HSE06 + spin-orbit coupling predicts that the AlP0.25As0.75/Ga0.875In0.125P heterojunction, pseudomorphic on Al0.4375Ga0.5625As(001) has an electron barrier from the first layer into the second of 0.125 eV, a hole barrier from the first layer into the second of -0.326 eV, a calculated first layer's gap of 1.931 eV and a calculated second layer's gap of 1.731 eV.
r²SCAN with HSE06 band edges predicts that a film of ScNi2Ga on O-terminated diamond (001) (remark: this method failed its lab check) has an electron barrier of 3.36 eV and a hole barrier of 1.94 eV.